With HSE06 on r²SCAN geometries, we obtain for an O atom (bonded to 2 In and 2 Zn at 2.05 to 2.13 Å) in a-InGaZnO<sub>4</sub> obtained at a quenching rate of 270 K ps⁻¹ (defect-free, quenched sample 5) (remark: such values missed their lab check; a learned potential made the glass) a ¹⁷O quadrupole coupling constant (C_Q) of 2.70 MHz.